amorphous phase of InGaZnO4 (3 K/ps quench), O atom (neighbours Ga at 1.79 Å (which has 3 O), In at 2.14 Å (5 O), In at 2.25 Å (6 O); 1.99 Å from the defect) at an O vacancy (charge +2; the missing O was bonded to 1 In and 2 Ga; nearest metals Ga at 2.2 Å, In at 2.5 Å, Ga at 2.7 Å, Ga at 3.2 Å and In at 3.7 Å) | r2SCAN with half a core hole (remark: such values missed their lab check; a learned potential made the glass; includes a lasting rearrangement of the glass) | shift of the onset of the O K-edge absorption (relative to the same atom without the defect) 0.07 eV | shift of the centroid of the O K-edge absorption (relative to the same atom without the defect) -0.47 eV
In-Ga-Zn oxide (amorphous, 4:2:3 metal atomic ratio), O atom (of a hydroxyl; neighbours Zn at 2.03 Å (which has 4 O), Zn at 2.05 Å (5 O), In at 2.26 Å (5 O); H at 0.979 Å; 0.98 Å from the defect) at interstitial H (charge +1; as a hydroxyl; nearest metals Zn at 2.3 Å, Zn at 2.4 Å, Zn at 2.4 Å, In at 2.5 Å and Ga at 3.0 Å) | r2SCAN with a full core hole (remark: such values missed their lab check; a learned potential made the glass) | shift of the onset of the O K-edge absorption (relative to the same atom without the defect) 2.18 eV | shift of the centroid of the O K-edge absorption (relative to the same atom without the defect) 0.76 eV
amorphous In2O3 (a-In2O3), hydroxyl's O at interstitial H (charge +1) | LAK with a full core hole on r2SCAN geometries (remark: such values missed their lab check; a learned potential made the glass; some sites aren't minima in HSE06; some sites include a lasting rearrangement of the glass) | shift of the onset of the O K-edge absorption (relative to the same atom without the defect, mean over 16 sites) 2.16 eV | shift of the onset of the O K-edge absorption (relative to the same atom without the defect, lowest of 16 sites) 1.52 eV | shift of the onset of the O K-edge absorption (relative to the same atom without the defect, highest of 16 sites) 2.61 eV | scatter (1σ) of the shift of the onset of the O K-edge absorption (over 16 sites) 0.29 eV | shift of the onset of the O K-edge absorption (relative to the same atom without the defect, mean over the 4 sites where it's bonded to 2 In) 1.98 eV | shift of the onset of the O K-edge absorption (relative to the same atom without the defect, mean over the 11 sites where it's bonded to 3 In) 2.21 eV
In-Ga-Zn oxide (amorphous, 2:1:2 metal atomic ratio), O atom (of a hydroxyl; neighbours In at 2.16 Å (which has 6 O), In at 2.31 Å (6 O); H at 0.969 Å; 0.97 Å from the defect) at interstitial H (charge +1; as a hydroxyl; nearest metals In at 2.6 Å, In at 2.7 Å, Zn at 2.7 Å, Zn at 2.8 Å and Zn at 3.0 Å) | r2SCAN with half a core hole (remark: such values missed their lab check; a learned potential made the glass) | shift of the onset of the O K-edge absorption (relative to the same atom without the defect) 2.08 eV | shift of the centroid of the O K-edge absorption (relative to the same atom without the defect) 1.26 eV
In-Ga-Zn oxide (amorphous, 3:1:1 metal atomic ratio), O atom (neighbours Ga at 1.87 Å (which has 4 O), In at 2.20 Å (5 O), In at 2.26 Å (3 O), In at 2.43 Å (6 O); 3.08 Å from the defect) at an O vacancy (charge 0; the missing O was bonded to 2 In and 1 Zn; nearest metals In at 1.3 Å, In at 2.2 Å, Zn at 2.8 Å, Ga at 3.2 Å and In at 3.5 Å) | LAK with a full core hole on r2SCAN geometries (remark: such values missed their lab check; a learned potential made the glass; includes a lasting rearrangement of the glass) | shift of the onset of the O K-edge absorption (relative to the same atom without the defect) -0.25 eV | shift of the centroid of the O K-edge absorption (relative to the same atom without the defect) -0.67 eV
In-Ga-Zn oxide (amorphous, 2:1:1 metal atomic ratio), O atom (neighbours Ga at 1.82 Å (which has 4 O), In at 2.08 Å (5 O), In at 2.23 Å (6 O); 3.39 Å from the defect) at an O vacancy (charge 0; the missing O was bonded to 3 In and 1 Zn; nearest metals Zn at 1.7 Å, In at 1.8 Å, In at 2.2 Å, In at 2.6 Å and Zn at 3.5 Å) | LAK with a full core hole on r2SCAN geometries (remark: such values missed their lab check; a learned potential made the glass) | shift of the onset of the O K-edge absorption (relative to the same atom without the defect) -0.29 eV | shift of the centroid of the O K-edge absorption (relative to the same atom without the defect) 0.06 eV
amorphous In-Zn-O with In:Zn = 1:3, O atom (neighbours Zn at 1.92 Å (which has 3 O), Zn at 2.05 Å (4 O), Zn at 2.06 Å (4 O), In at 2.18 Å (5 O); 2.78 Å from the defect) at an O vacancy (charge +2; the missing O was bonded to 4 Zn; nearest metals Zn at 2.4 Å, Zn at 2.5 Å, Zn at 2.5 Å, Zn at 2.6 Å and Zn at 2.8 Å) | r2SCAN with half a core hole (remark: such values missed their lab check; a learned potential made the glass) | shift of the onset of the O K-edge absorption (relative to the same atom without the defect) 0.13 eV | shift of the centroid of the O K-edge absorption (relative to the same atom without the defect) -0.18 eV
amorphous In-Ga-Zn oxide (In:Ga:Zn = 1:1:2), O atom (neighbours Zn at 1.96 Å (which has 4 O), In at 2.05 Å (4 O), In at 2.14 Å (5 O); 2.45 Å from the defect) at an O vacancy (charge +2; the missing O was bonded to 2 In and 1 Ga; nearest metals In at 2.2 Å, Ga at 2.5 Å, In at 2.5 Å, Zn at 3.4 Å and In at 3.9 Å) | r2SCAN with a full core hole (remark: such values missed their lab check; a learned potential made the glass; includes a lasting rearrangement of the glass) | shift of the onset of the O K-edge absorption (relative to the same atom without the defect) -0.14 eV | shift of the centroid of the O K-edge absorption (relative to the same atom without the defect) -0.22 eV
amorphous In-Ga-Zn oxide (In:Ga:Zn = 1:3:6), O atom (neighbours Ga at 1.93 Å (which has 4 O), Zn at 2.00 Å (4 O), Zn at 2.00 Å (4 O), In at 2.51 Å (5 O); 2.87 Å from the defect) at an O vacancy (charge +2; the missing O was bonded to 1 In and 2 Zn; nearest metals In at 2.3 Å, Zn at 2.6 Å, Zn at 2.9 Å, Zn at 2.9 Å and Zn at 3.1 Å) | r2SCAN with half a core hole (remark: such values missed their lab check; a learned potential made the glass) | shift of the onset of the O K-edge absorption (relative to the same atom without the defect) -0.69 eV | shift of the centroid of the O K-edge absorption (relative to the same atom without the defect) -0.22 eV
In-Ga-Zn oxide (amorphous, 4:1:1 metal atomic ratio), O atom (of a hydroxyl; neighbours In at 2.12 Å (which has 6 O), In at 2.20 Å (6 O), In at 2.38 Å (6 O); H at 0.984 Å; 0.98 Å from the defect) at interstitial H (charge +1; as a hydroxyl; nearest metals In at 2.7 Å, In at 2.7 Å, In at 2.8 Å, In at 3.0 Å and In at 3.1 Å) | LAK with a full core hole on r2SCAN geometries (remark: such values missed their lab check; a learned potential made the glass; the structure isn't a minimum in HSE06; includes a lasting rearrangement of the glass) | shift of the onset of the O K-edge absorption (relative to the same atom without the defect) 2.03 eV | shift of the centroid of the O K-edge absorption (relative to the same atom without the defect) 1.29 eV
amorphous In-Zn-O with In:Zn = 1:1, O atom (of a hydroxyl; neighbours In at 2.15 Å (which has 6 O), In at 2.18 Å (6 O), In at 2.54 Å (6 O); H at 0.993 Å; 0.99 Å from the defect) at interstitial H (charge +1; as a hydroxyl; nearest metals In at 2.6 Å, Zn at 2.6 Å, In at 2.7 Å, In at 2.9 Å and In at 3.0 Å) | LAK with a full core hole on r2SCAN geometries (remark: such values missed their lab check; a learned potential made the glass; includes a lasting rearrangement of the glass) | shift of the onset of the O K-edge absorption (relative to the same atom without the defect) 2.03 eV | shift of the centroid of the O K-edge absorption (relative to the same atom without the defect) 1.67 eV
amorphous In-Ga-Zn oxide (In:Ga:Zn = 5:1:6), O atom (neighbours In at 2.09 Å (which has 4 O), In at 2.15 Å (5 O), In at 2.21 Å (5 O), In at 2.44 Å (6 O); 1.77 Å from the defect) at an O vacancy (charge +2; the missing O was bonded to 4 In; nearest metals In at 1.7 Å, In at 2.1 Å, In at 2.3 Å, In at 2.5 Å and Zn at 3.2 Å) | LAK with a full core hole on r2SCAN geometries (remark: such values missed their lab check; a learned potential made the glass; includes a lasting rearrangement of the glass) | shift of the onset of the O K-edge absorption (relative to the same atom without the defect) -0.08 eV | shift of the centroid of the O K-edge absorption (relative to the same atom without the defect) -0.16 eV